First-principles data

r2SCAN+D3(BJ) gives a sheet of InGaSe2 (space group R3m) (1 layer) a cleaving energy of 0.26 J m⁻².
revPBE gives a neutral Ga vacancy (site 2 of 6) in a sheet of ordered GaTe0.5Se0.5 (36-site supercell) an E_vac − E_F of 5.11 eV.